Calculated properties

Within HSE06 hybrid DFT, Cd4Sb2Te (I4/mmm) is found to have a volume of 32.9 Å³ per atom.